First-principles data

| crystal | symmetry | case | functional | remark | highest phonon wavenumber at q = 0 (without LO–TO splitting) [1/cm] |
|---|---|---|---|---|---|
| Mg2TiSiO6 | R3 | +3% uniaxial strain along [0001], other dimensions held | DFT-PBE | without LO-TO splitting | 694 |